DFT results

ZrTa2N (P4/nmm, tetragonal) was studied in DFT-r2SCAN, where its volume equals 15.4 Å³/atom.

Within BEEF-vdW against the same mixture relaxed again, BiSc2O2 (I4/mmm, tetragonal) (compare: mixture) is found to have an energy in BEEF-vdW above the mixture of its competing phases of 26 meV per atom.

ScZr2N3 (Immm, orthorhombic) was studied in r2SCAN with the coupling to phonons, where its Sommerfeld coefficient γ in r2SCAN equals 5.38 mJ/(mol K²).

Within DFT-r2SCAN, LiIr (P-6m2, hexagonal) is found to have a formation energy of -0.26 eV/atom.